Task: estimate the DFT-r2SCAN result for Sn2AgCuSc2 (No. 156).
Answer: main component V_zz of the EFG tensor at Cu -0.98 ×10²¹ V/m², quadrupole asymmetry parameter for copper 0.00, magnitude of the Cu quadrupole coupling constant 5.23 MHz, position of the highest-frequency peak in the copper NQR spectrum 2.61 MHz, main component V_zz of the EFG tensor at Ag 1.43 ×10²¹ V/m² and quadrupole asymmetry parameter for silver 0.00

Task: estimate the DFT-r2SCAN result for hexagonal perovskite MgBa3Sb2O9.
Answer: main component V_zz of the EFG tensor at Mg 0.107 ×10²¹ V/m², quadrupole asymmetry parameter for magnesium 0.00, magnitude of the Mg quadrupole coupling constant 0.513 MHz, position of the highest-frequency peak in the magnesium NQR spectrum 0.154 MHz, main component V_zz of the EFG tensor at Sb 2.13 ×10²¹ V/m² and quadrupole asymmetry parameter for antimony 0.00

Q: What does DFT-r2SCAN give for ScBaHO2 (No. 154)?
A: The main component V_zz of the EFG tensor at Ba is -5.22 ×10²¹ V/m², the quadrupole asymmetry parameter for barium is 0.48, the magnitude of the Ba quadrupole coupling constant is 29.8 MHz, the position of the highest-frequency peak in the barium NQR spectrum is 15.5 MHz, the main component V_zz of the EFG tensor at Sc is -4.27 ×10²¹ V/m² and the quadrupole asymmetry parameter for scandium is 0.42.

Task: estimate the DFT-r2SCAN result for Y2TaPd9 (P4/mmm).
Answer: main component V_zz of the EFG tensor at Y 0.58 ×10²¹ V/m², quadrupole asymmetry parameter for yttrium 0.00, main component V_zz of the EFG tensor at Ta -6.40 ×10²¹ V/m², quadrupole asymmetry parameter for tantalum 0.00, magnitude of the Ta quadrupole coupling constant 491 MHz and position of the highest-frequency peak in the tantalum NQR spectrum 105 MHz

Q: What does DFT-r2SCAN give for AgCrY2C (No. 123)?
A: The main component V_zz of the EFG tensor at Y is -14.8 ×10²¹ V/m², the quadrupole asymmetry parameter for yttrium is 0.26, the main component V_zz of the EFG tensor at Cr is -16.4 ×10²¹ V/m², the quadrupole asymmetry parameter for chromium is 0.00, the magnitude of the Cr quadrupole coupling constant is 59.6 MHz and the position of the highest-frequency peak in the chromium NQR spectrum is 29.8 MHz.

Task: estimate the DFT-r2SCAN result for KAsF6 (R-3).
Answer: main component V_zz of the EFG tensor at K 0.47 ×10²¹ V/m², quadrupole asymmetry parameter for potassium 0.00, magnitude of the K quadrupole coupling constant 0.691 MHz, position of the highest-frequency peak in the potassium NQR spectrum 0.345 MHz, main component V_zz of the EFG tensor at As -0.45 ×10²¹ V/m² and quadrupole asymmetry parameter for arsenic 0.00

Q: What does DFT-r2SCAN give for Sn3Rh4Sr2 (No. 64)?
A: The main component V_zz of the EFG tensor at Sr is -2.48 ×10²¹ V/m², the quadrupole asymmetry parameter for strontium is 0.91, the magnitude of the Sr quadrupole coupling constant is 18.3 MHz and the position of the highest-frequency peak in the strontium NQR spectrum is 2.83 MHz.

Task: estimate the DFT-r2SCAN result for Pd6AuSb (P-6m2).
Answer: main component V_zz of the EFG tensor at Sb -1.50 ×10²¹ V/m², quadrupole asymmetry parameter for antimony 0.00, magnitude of the Sb quadrupole coupling constant 19.7 MHz and position of the highest-frequency peak in the antimony NQR spectrum 5.91 MHz

Task: estimate the DFT-r2SCAN result for Fe5B2P (No. 140).
Answer: main component V_zz of the EFG tensor at B -0.08 ×10²¹ V/m², quadrupole asymmetry parameter for boron 0.91, magnitude of the B quadrupole coupling constant 0.082 MHz, position of the highest-frequency peak in the boron NQR spectrum 0.046 MHz, main component V_zz of the EFG tensor at P 2.65 ×10²¹ V/m² and quadrupole asymmetry parameter for phosphorus 0.00

Q: What does DFT-r2SCAN give for V2RhPd (P4/mmm)?
A: The main component V_zz of the EFG tensor at Pd is 1.94 ×10²¹ V/m², the quadrupole asymmetry parameter for palladium is 0.00, the magnitude of the Pd quadrupole coupling constant is 30.9 MHz and the position of the highest-frequency peak in the palladium NQR spectrum is 9.27 MHz.

Q: What does DFT-r2SCAN give for Zn4B6O12S (No. 217)?
A: The main component V_zz of the EFG tensor at S is 0.00 ×10²¹ V/m².

Q: What does DFT-r2SCAN give for RuCo3La8 (No. 8)?
A: The main component V_zz of the EFG tensor at Ru is -2.07 ×10²¹ V/m², the quadrupole asymmetry parameter for ruthenium is 0.15, the magnitude of the Ru quadrupole coupling constant is 23.0 MHz and the position of the highest-frequency peak in the ruthenium NQR spectrum is 6.87 MHz.